RbLuOS (11-20) (R3m) (thickness t = 7.4 Å) was studied in DFT-PBE, where its surface energy equals 0.21 J/m².